Computed values

The neutral O_i defect in BC8 Si (32-atom supercell, referenced to the pure elements) was studied in WC (remark: doubtful: it includes the strain energy of another functional's geometry), where its E_form equals -2.88 eV.